Computed values

Task: estimate the DFT-LDA result for perovskite-type CaTiO3 ((111) film at -2% biaxial strain, space group P21/c, pseudocubic axes a ≤ b ≤ c, single domain at 0 K and fixed strain) (remark: the same calculation in r2SCAN+rVV10 missed its lab check; r2SCAN+rVV10 overestimates undoped CaTiO3's permittivity).
Answer: lowest principal static permittivity 80.5, middle principal static permittivity 136 and highest principal static permittivity 138

Task: estimate the r²SCAN+rVV10 result for molybdenum cluster (n = 6) on a bare TiN(100) substrate (lowest flat-lying form).
Answer: shortest Mo-Mo distance within the cluster 2.32 Å, shortest distance to a surface N atom 2.00 Å, net Bader charge on the cluster 0.38 e, net Hirshfeld spin moment on the cluster 3.2 μB and adhesion energy against the free cluster frozen in this shape (positive if bound) 12.99 eV

Q: What does ωB97M-V//ωB97X-D3(BJ) give for gaseous TeH(NMe2) (name: (dimethylamido)hydridotellurium)?
A: The Te 5p share of the extra electron's orbital in the fragmented anion is 96 % and the root-mean-square radius of the extra electron's orbital in the fragmented anion is 1.8 Å.

Task: estimate the RPBE//rev-vdW-DF2 result for CH3N(CH)CH2(ads) → CH3N(CH)CH(ads) + H(ads) on the Ni(111) surface (remark: not checked against measurements).
Answer: reaction energy (each species adsorbed separately) -0.07 eV

Q: What does GGA-PBEsol give for monoclinic (P21/c) Hf0.5Zr0.5O2 with Gd on 6.25% of the cation sites and Ta on 6.25% of the cation sites (stress-free, one quasi-random Hf14Zr14Gd2Ta2O64 cell)?
A: The mean static permittivity (at fixed strain) is 20.1, the lowest principal static permittivity (at fixed strain) is 16.3, the middle principal static permittivity (at fixed strain) is 21.0 and the highest principal static permittivity (at fixed strain) is 23.0.

Task: estimate the r²SCAN result for a free-standing 0.62 nm thick (111) film of NiSi2 (Fm-3m) (6 atomic layers, both faces Si-terminated and cut 0.78 Å above the next Ni layer, with 8 H atoms/nm² adsorbed in an ordered layer on the top face, 300 K, current along [10-1]) (remark: not checked against measurements; magnetic here, unlike the bulk, perhaps spuriously).
Answer: ballistic conductance per width (Fermi level shifted by -0.2 eV) 5.34 G₀/nm, ballistic conductance per width (Fermi level shifted by -0.1 eV) 4.60 G₀/nm, ballistic conductance per width (Fermi level shifted by +0.1 eV) 4.28 G₀/nm and ballistic conductance per width (Fermi level shifted by +0.2 eV) 3.88 G₀/nm

Task: estimate the B3LYP-D4/C-PCM with no outer waters result for [La(C2H4O7P2)(H2O)5]⁻(aq) (distorted dodecahedral, singlet, ligand bound by 3 phosphoryl O, protonated at alcohol O; ligand, in any protonation state: 1-hydroxyethane-1,1-diphosphonate).
Answer: highest harmonic wavenumber 3839 cm-1

Q: What does r²SCAN give for Pt on Ti's site in TiSi2 (Fddd) (rich limits set by the pure elements or spontaneous vacancies, ignoring other compounds) (remark: not checked against measurements)?
A: The solution energy (Ti-rich, Pt from bulk Pt) is 1.31 eV and the solution energy (Si-rich, Pt from bulk Pt) is -0.27 eV.